Y$_3$RhAl$_3$Sn$_2$(10-10) slab [P-62m], 18.6 Å film; HSE06 (remark: doubtful: it includes the strain energy of another functional's geometry); surface formation energy 1.07 J m⁻²
Al$_2$GaTe$_3$ [C2/m]; PET-OMat-S (machine-learned potential); Debye temperature from elastic wave velocities 239.6 K
CoSn$_4$ [P4/nbm]; SOGGA; electronic DOS in a window of about ±0.2 eV centered on the Fermi energy 0.437 states/eV per atom
ScHfZr$_2$ [Pnma]; HSE06 (remark: doubtful: it includes the strain energy of another functional's geometry); E$_f$ -0.03 eV per atom
HfZrNbN$_3$ [P-6m2], substitutional W impurity at the Hf site, 1 in 8; MS-B86bl; electronic DOS in a window of about ±0.4 eV centered on the Fermi energy 0.277 states/eV per atom
Bi$_4$Sb$_2$SeTe$_8$ [Cm]; rev-vdW-DF2; E$_f$ -0.20 eV per atom
Co$_3$Zn(110) slab [P4/mmm], 3.6 Å film; SOGGA (remark: doubtful); electron spin polarization in an energy window around E$_F$ -70.50 %
Y$_2$Al$_3$Si$_2$(100) slab [C2/m], 19.8 Å film; r2SCAN; electronic DOS in a window of about ±0.2 eV centered on the Fermi energy 0.400 states/eV per atom
NbSnPtS6 [P3m1], neutral S vacancy (site 2 of 6), 36-atom cell, from the pure elements; r2SCAN+rVV10; defect formation energy 1.99 eV
chalcopyrite ZnSnSb$_2$, substitutional Mg impurity at the Zn site, 1 in 10; HSE06; ΔE$_{sub}$ -0.26 eV
Ni$_5$GaSe$_8$ [I-4m2], neutral Ni vacancy (6-fold site), 28-atom cell, from the pure elements; HSE06 (remark: doubtful: it includes the strain energy of another functional's geometry); defect formation energy 1.69 eV
Cu$_2$ZrF$_8$(101) slab [I422], 14.1 Å film; HSE06; surface formation energy 0.42 J m⁻²
Ni$_2$MnGa(100) slab [I4/mmm], 3.7 Å film; WC; net magnetization 1.13 μB/atom
hexagonal WC [P-6m2], substitutional Nb impurity at the W site, 1 in 18; AM05; electronic DOS in a window of about ±0.4 eV centered on the Fermi energy 0.214 states/eV per atom
CaRhZn [C2/m], substitutional Ga impurity at the Zn site, 1 in 12; HSE06; electronic DOS in a window of about ±0.4 eV centered on the Fermi energy 0.362 states/eV per atom
Ca$_5$Mg [P-6m2], neutral H in an interstitial position, 24-atom cell, Mg-rich; r2SCAN; defect formation energy -0.95 eV
CoTeI [C2/m]; rVV10 (remark: doubtful: the gap is so narrow that the bands may be crossed or inverted); calculated E$_g$^dir 0.335 eV
Cs2RbFeF6 [Fm-3m], (110) surface, 6.5 Å film; LDA; net magnetization 0.50 μB/atom
tetragonal SrNbO$_3$, neutral Sr vacancy, 40-atom cell; r2SCAN; average outward displacement of the defect's nearest neighbors 0.075 Å; greatest distance moved by any host atom 0.154 Å
Pb$_6$STe$_5$ [P-3m1]; PET-OMat-S (machine-learned potential); VRH shear modulus G 18.98 GPa; VRH-averaged elastic modulus E 48.98 GPa; c$_{11}$ 63.00 GPa; c$_{12}$ 23.25 GPa; c$_{13}$ 31.35 GPa; c$_{33}$ 52.29 GPa
Cu3AuInSb [R3m]; PET-MAD-S 1.6 (machine-learned potential) (remark: doubtful: the cell and its end members may not have kept one structure); mixing energy relative to Cu$_4$InSb and Au$_4$InSb in the F-43m structure -18.62 meV per atom
ScNbFeSiGe [Cm]; LDA; electronic DOS in a window of about ±0.4 eV centered on the Fermi energy 0.759 states/eV per atom
TiNi$_3$Zn$_2$ [P-3m1]; PBEsol; E$_f$ -0.36 eV per atom
CdAlSbS [R3m], (11-20) surface, 6.4 Å film; HSE06; surface formation energy 0.48 J m⁻²
LaHfRh2 [P4/mmm], neutral La-on-Hf antisite, 32-atom cell, from the pure elements; r2SCAN+D3(BJ)-ATM; defect formation energy 1.25 eV
HfTi$_3$VN$_5$ [Cm], neutral Ti vacancy (site 2 of 3), 30-atom cell, from the pure elements; HSE06 (remark: doubtful: it includes the strain energy of another functional's geometry); defect formation energy 0.68 eV
Y$_3$ZnGa$_3$Ge$_2$(10-10) slab [P-62m], 12.2 Å film; HSE06 (remark: doubtful: it includes the strain energy of another functional's geometry); surface formation energy 1.02 J m⁻²
MgPt$_8$(110) slab [I4/mmm], 5.9 Å film; rev-vdW-DF2 (remark: doubtful: it includes the strain energy of another functional's geometry); surface formation energy 2.23 J m⁻²
Pt$_4$GaSn(101) slab [P4/mmm], 10.2 Å film; PBEsol; surface formation energy 1.46 J m⁻²
K$_4$CdCl$_6$ [R-3c], substitutional Hg impurity at the Cd site, 1 in 4; HSE06; calculated largest E$_g$ near the Fermi energy 4.604 eV; calculated gap between the highest occupied and lowest unoccupied levels 4.604 eV
Ni$_2$AuSn$_2$Sb$_2$ [R-3m]; SG4; calculated bandgap energy 0.00 eV
Sc$_{10}$Sb$_5$As$_3$Se$_2$ [Pm]; HSE06; electronic DOS in a window of about ±0.4 eV centered on the Fermi energy 0.237 states/eV per atom; mixing energy relative to Sc$_5$Sb$_4$Se and Sc$_5$As$_4$Se in the I4/m structure 24.02 meV per atom